First-principles data

RhZn2Al6 [P-62m, No. 189] by HSE06 (remark: doubtful) => average DOS within approximately ±0.2 eV of the Fermi level 0.285 states/eV per atom
Al5AsSb4 [Imm2, No. 44], external pressure of 0.5 GPa by PBEsol (remark: without LO-TO splitting) => maximum zone-center phonon frequency (no LO-TO splitting) 341 cm-1
Ta7Mo [Cmmm, No. 65] by EAM (force field) => GH 71.65 GPa, VRH Young's modulus 192.0 GPa, polycrystalline Poisson's ratio ν (Hill average) 0.340, aggregate compressional wave velocity VP 4.292 km s⁻¹, transverse sound velocity vt of the polycrystalline aggregate 2.115 km s⁻¹, Debye temperature (elastic) 271.5 K
Ba4Cd2BiAs3 [Cm] by r2SCAN+SOC (remark: doubtful: the gap is so narrow that the bands may be inverted) => CBM effective mass 0.11 mₑ
HgP2 [Pna2_1, No. 33], [001] axis strained uniaxially by +0.75% by PBEsol => energy relative to the unstrained structure 0.257 meV atom⁻¹, uniaxial stress σ (positive in tension) 0.490 GPa
RuRh3Ga4 [P4/mmm, No. 123] by HSE06 => calculated E_gap 0.00 eV
AuAl [P-6m2, No. 187] by rev-vdW-DF2 => average DOS within approximately ±0.2 eV of the Fermi level 0.292 states/eV per atom, mean Fermi velocity ⟨vF⟩ 11.32 10⁵ m/s
CaMnCl6 [C2, No. 5] by evGW0@r2SCAN => calculated E_gap 3.95 eV